Q: What does MACE-MPA-0 (machine-learned potential) give for GdOH (space group R-3m)?
A: The bulk modulus B_0 is 111 GPa.

Task: estimate the r²SCAN result for titanium digermanide (space group I4/mmm, #139) (on the lattice of MoGe2).
Answer: bulk modulus B_0 155 GPa

Q: What does r²SCAN give for BeZn2SeTe2 (space group P3m1, #156)?
A: The bulk modulus B_0 is 57 GPa.

Task: estimate the PBEsol result for ScMn2In4 (space group I4/mmm, #139).
Answer: bulk modulus B_0 72 GPa

Task: estimate the MACE-MPA-0 (machine-learned potential) result for MoNi4Pd2Zn (space group P-4m2, #115).
Answer: bulk modulus B_0 177 GPa

Task: estimate the MACE-MPA-0 (machine-learned potential) result for Sn4PbCdSe6 (space group C2/m, #12).
Answer: bulk modulus B_0 45 GPa

Q: What does r²SCAN give for Ti2FeIr2PdTl2 (space group P-4m2)?
A: The bulk modulus B_0 is 190 GPa.

Task: estimate the PBEsol result for CrRuFeAl (space group F-43m, #216).
Answer: bulk modulus B_0 241 GPa

Task: estimate the PBEsol result for Mg2CdZnO4 (space group Pm, #6).
Answer: bulk modulus B_0 121 GPa

Task: estimate the PET-OMAD-S (machine-learned potential) result for ordered InP0.4Sb0.6 (space group Imm2, #44).
Answer: bulk modulus B_0 48 GPa

Q: What does HSE06 give for Mo2CrTaN4 (space group P-3m1)?
A: The bulk modulus B_0 is 351 GPa.

Task: estimate the SevenNet-l3i5 (machine-learned potential) result for Tl2SnF6 (space group Fm-3m).
Answer: bulk modulus B_0 14 GPa

Q: What does HSE06+D3(BJ) give for C4H9Cl2F3O3PTeSb (space group P21/c, #14)?
A: The bulk modulus B_0 is 13 GPa.

Task: estimate the MACE-MPA-0 (machine-learned potential) result for Cd2CuHgTe4 (space group Pmm2, #25).
Answer: bulk modulus B_0 38 GPa

Q: What does PET-MAD-S 1.6 (machine-learned potential) give for Pt4Au2InGa (space group P4/mmm, #123)?
A: The bulk modulus B_0 is 158 GPa.

Q: What does EAM (force field) give for ZrTa3 (space group Fm-3m, #225)?
A: The bulk modulus B_0 is 171 GPa.

Q: What does EAM (force field) give for Co2Ag2Ni (space group I4mm, #107)?
A: The bulk modulus B_0 is 124 GPa.

Q: What does PET-OMat-S (machine-learned potential) give for BaAuP (space group I-4m2) (on the lattice of SrAuP)?
A: The bulk modulus B_0 is 87 GPa.

Task: estimate the r2SCAN+D3(BJ) result for hafnium diselenide (space group Pnma, #62).
Answer: bulk modulus B_0 90 GPa

Task: estimate the PBEsol result for FrCrSe2 (space group R-3m, #166).
Answer: bulk modulus B_0 48 GPa

Task: estimate the PET-OMat-S (machine-learned potential) result for MnCo2Ni9 (space group P4/mmm).
Answer: bulk modulus B_0 184 GPa

Task: estimate the PBEsol result for Ba4Hf3TiO11 (space group P4mm, #99).
Answer: bulk modulus B_0 150 GPa

Q: What does SevenNet-l3i5 (machine-learned potential) give for WMoCr2C2 (space group Pm, #6)?
A: The bulk modulus B_0 is 282 GPa.

Task: estimate the PET-MAD-S 1.6 (machine-learned potential) result for InGa4NAs4 (space group R3m, #160).
Answer: bulk modulus B_0 72 GPa